[r2SCAN meta-GGA] GaAl3Ag4Mg4Ba4 [R3m, no. 160]: V/N = 29 Å³/atom
[BLYP] Co4RhTi [F-43m, no. 216], point defect Mg_Ti, 1 in 4 (remark: doubtful: it includes the strain energy of another functional's geometry): substitution energy E_sub = 0.9 eV
[HISS] NiPd(11-20) surface [P3m1, no. 156], 7.9 Å film (remark: doubtful: the run may have ended in a false, metastable or unconverged electronic or spin state): net magnetization = 0.5 μB per atom
[DFT-LDA] Mo2CaGe2C [P4/mmm, no. 123], point defect S_C, 1 in 4: mean density of states in a window of roughly ±0.4 eV centred on E_F = 0.470 states/eV per atom